DFT results

SrOCl (No. 12), in the CaOCl lattice by rVV10 → minimum optical phonon frequency ω_min at the Γ point (imaginary modes negative) 87.31 cm^-1
SrCuNiP2 (No. 119) by HSE12s+SOC → computed E_gap 0.0 eV
PtRhB2 (No. 119), at p = 4.5 GPa by r2SCAN meta-GGA (remark: without LO-TO splitting) → top zone-centre optical mode 841 cm^-1
BaLaCd2Zn2 (No. 164), in the BaLaAu2Zn2 lattice by DFT (PBEsol) → electronic density of states near the Fermi level (within about 0.2 eV) 1.039 states/eV per atom, direction-averaged Drude plasma frequency 4.000 eV, basal-plane Drude plasma energy ħω_p 4.511 eV, unscreened plasma frequency along c 2.703 eV, ρ × λ (directional average) 12.39 10⁻¹⁶ Ω m², product of resistivity and electron mean free path in the ab plane 10.46 10⁻¹⁶ Ω m²
PbAl2ZrO6 (No. 164) by DFT (PBEsol) → computed E_gap 0.7 eV
Ca2Mg3Au (No. 166) by DFT (PBEsol) → V/N 24 Å3/atom
K2NiF4-type Sr2VO4, +1.6% isotropic strain within the (100) plane by PBEsol+DMFT → largest local d moment surviving at long times in the paramagnet 0.706 Bohr magnetons, maximum instantaneous local moment of a d shell 1.579 Bohr magnetons, quasiparticle mass enhancement factor m*/mb 2.175
AuInTe2 (R3m) by r²SCAN-L (remark: doubtful: it includes the strain energy of another functional's geometry) → formation energy -0.2 eV/atom
Rb2NaRhH6 (P-3m1) by DFT (PBEsol) → V/N 18 Å3/atom
ScCuCoGa (No. 216), in the ScIrCoGa lattice by r2SCAN meta-GGA → magnetic moment 0.4 μB per atom
ceria (CeO2) (Fm-3m), -2.4% biaxial strain in the (001) plane, other dimensions held by optB88-vdW → strain energy Es 18.99 meV per atom, avg. in-plane stress (+ = tension) -9.680 GPa
SrAg2S2 (No. 164) by PET-OMat-S (machine-learned potential) → elastic modulus C44 18.28 GPa, isotropic Poisson ratio (VRH) 0.324, vL (polycrystal) 3.983 km s⁻¹, S-wave velocity of the polycrystalline material 2.032 km s⁻¹, Debye temperature from elastic constants 239.6 K